Computed values

When InGaO3 (R3c) is calculated with PBE, the lowest q = 0 optical phonon frequency ν_opt (minus sign if imaginary) is 127.5 cm-1 and the ε_∞ (isotropic average) is 4.911.
When Na2La2Zr3O10 (I4/mmm) (on the lattice of Na2La2Ti3O10) is calculated with PBEsol (remark: doubtful), the hole effective mass m_h* harmonically averaged over directions is 1.240 mₑ.
We ran HSE06 on TiO2 (P6222) and found that its calculated electronic band gap is 4.98 eV. In the lab, TiO2 (TiO2(B)) shows a band gap of 3.0 eV (n-type).
When FePtB (Ima2) (on the lattice of FeNiB) is calculated with PBEsol, the mean distance to the closest neighbouring atom is 2.083 angstrom and the average Pt-site bond length (15 nearest neighbors) is 2.459 angstrom.
We ran SevenNet-l3i5 (machine-learned potential) on BaHfZn2 (P4/mmm, tetragonal) (+2% uniaxial strain along [110], other dimensions held) (remark: doubtful: it relaxed to a cell whose proportions differ from the given one's by over 8%) and found that its lowest q = 0 optical phonon frequency ν_opt (minus sign if imaginary) is 57.33 cm-1.
We ran RPBE on Mo2ZrVSe8 (P-3m1, trigonal) (remark: doubtful: it includes the strain energy of another functional's geometry) and found that its ΔE_f is -0.63 eV atom⁻¹.
When ordered Mg0.5Zn0.5Ga2N2F2 (F-43m, cubic) is calculated with PBE, the calculated electronic band gap is 0.00 eV.
We ran PBEsol on Ba3ZrSn2O9 (Pmmm, orthorhombic) (on the lattice of Pb3ZrSn2O9) and found that its calculated electronic band gap is 1.85 eV.
When SnReSe4 (P3m1, trigonal) (at 4 GPa) is calculated with rev-vdW-DF2, the magnetic moment is 0.15 μ_B/atom.
We ran PBE on TiSiO4 (C2) (+0.5% biaxial strain in the (100) plane) and found that its electron band mass is 2.90 mₑ.
We ran PBE on ordered Ge1.5Si1.5N4 (Imm2, orthorhombic) (+2% biaxial strain in the (001) plane) and found that its a-axis lattice constant is 5.793 angstrom, its lattice constant b is 5.817 angstrom, its lattice constant c is 7.931 angstrom, its density ρ is 5.147 g cm⁻³, its mean distance to the closest neighbouring atom is 1.879 angstrom and its min. Ge–1NN distance is 1.885 angstrom.
When ordered Ta0.5Nb0.5As0.5Sb0.5 (Imm2, orthorhombic) is calculated with PBE, the average volume per atom is 19.5 Å3/atom.
We ran PET-OMat-S (machine-learned potential) on HfSiC2 (Pm, monoclinic) (remark: without LO-TO splitting) and found that its highest optical phonon frequency at Γ is 896 cm-1.
We ran r²SCAN on K2TaVO6 (P4/mmm, tetragonal) and found that its density ρ is 5.656 g cm⁻³, its mean distance to the closest neighbouring atom is 2.079 angstrom, its a-axis lattice constant is 3.919 angstrom, its lattice constant c is 7.763 angstrom and its average V-site bond length (6 nearest neighbors) is 1.929 angstrom.
When Hf2Ta3N5 (R-3m, rhombohedral) is calculated with PBEsol, the average volume per atom is 10.8 Å3/atom.
We ran PBE on CuGaSi (F-43m, cubic) (on the lattice of AgGaSi) and found that its calculated electronic band gap is 0.00 eV.